Simulation summary

magnesium zinc oxide Mg2ZnO3 (P-3m1, No. 164), temperature: 300 by hybrid DFT (HSE06) → κL along c at 300 K (HSE06, phonon BTE) 8.75 W/m-K
magnesium zinc telluride Mg2ZnTe3 (Cc, No. 9), temperature: 300 by hybrid DFT (HSE06) → κL along c at 300 K (HSE06, phonon BTE) 11.11 W/m-K
calcium zirconium oxide Ca2ZrO4 (Pbam, No. 55), temperature: 300 by hybrid DFT (HSE06) → κL along c at 300 K (HSE06, phonon BTE) 12.88 W/m-K
Mg3Se2S (P-3m1), temperature: 300 by hybrid DFT (HSE06) → κL along c at 300 K (HSE06, phonon BTE) 4.21 W/m-K
Sr2LaSbO6 (P21/c), temperature: 300 by hybrid DFT (HSE06) → κL along c at 300 K (HSE06, phonon BTE) 2.06 W/m-K
Nd2GeO5 (P2_1/c, No. 14), temperature: 300 by hybrid DFT (HSE06) → κL along c at 300 K (HSE06, phonon BTE) 1.95 W/m-K
scandium tungsten oxide Sc6WO12 (R-3, No. 148), temperature: 300 by hybrid DFT (HSE06) → κL along c at 300 K (HSE06, phonon BTE) 6.81 W/m-K
rubidium scandium oxide RbScO2 (R-3m, No. 166), temperature: 300 by hybrid DFT (HSE06) → κL along c at 300 K (HSE06, phonon BTE) 5.93 W/m-K
BaSrO2 (R-3m), temperature: 300 by hybrid DFT (HSE06) → κL along c at 300 K (HSE06, phonon BTE) 3.60 W/m-K
YMoB4 (Pbam), temperature: 300 by hybrid DFT (HSE06) → κL along c at 300 K (HSE06, phonon BTE) 54.51 W/m-K
YScSe3 (Pnma), temperature: 300 by hybrid DFT (HSE06) → κL along c at 300 K (HSE06, phonon BTE) 1.24 W/m-K
Mg3ZnSe4 (P-43m), temperature: 300 by hybrid DFT (HSE06) → κL along c at 300 K (HSE06, phonon BTE) 15.97 W/m-K
thallium dysprosium telluride TlDyTe2 (R-3m, No. 166), temperature: 300 by hybrid DFT (HSE06) → κL along c at 300 K (HSE06, phonon BTE) 0.62 W/m-K
Na2PtO2 (Immm), temperature: 300 by hybrid DFT (HSE06) → κL along c at 300 K (HSE06, phonon BTE) 6.78 W/m-K
zirconium tin oxide ZrSnO4 (Cmmm, No. 65), temperature: 300 by hybrid DFT (HSE06) → κL along c at 300 K (HSE06, phonon BTE) 40.23 W/m-K
PdSeS (P212121), temperature: 300 by HSE06+D3 → κL along c at 300 K (HSE06, phonon BTE) 3.91 W/m-K
GeSi7 (P-43m, No. 215), temperature: 300 by hybrid DFT (HSE06) → κL along c at 300 K (HSE06, phonon BTE) 70.88 W/m-K
Ag2HgGeS4 (Pc, No. 7), temperature: 300 by hybrid DFT (HSE06) → κL along c at 300 K (HSE06, phonon BTE) 0.53 W/m-K
barium copper oxide Ba4Cu2O7 (P2_1/c, No. 14), temperature: 300 by hybrid DFT (HSE06) → κL along c at 300 K (HSE06, phonon BTE) 3.31 W/m-K
β-sodium metavanadate, temperature: 300 by hybrid DFT (HSE06) → κL along c at 300 K (HSE06, phonon BTE) 0.79 W/m-K
Ag2CdGeTe4 (I-4, No. 82), temperature: 300 by hybrid DFT (HSE06) → κL along c at 300 K (HSE06, phonon BTE) 1.30 W/m-K
gallium aluminum nitride GaAl2N3 (Cm, No. 8), temperature: 300 by hybrid DFT (HSE06) → κL along c at 300 K (HSE06, phonon BTE) 116.18 W/m-K
magnesium phosphide MgP2 (Pna2_1, No. 33), temperature: 300 by hybrid DFT (HSE06) → κL along c at 300 K (HSE06, phonon BTE) 16.08 W/m-K
gallium aluminum nitride GaAlN2 (Pna2_1, No. 33), temperature: 300 by hybrid DFT (HSE06) → κL along c at 300 K (HSE06, phonon BTE) 112.69 W/m-K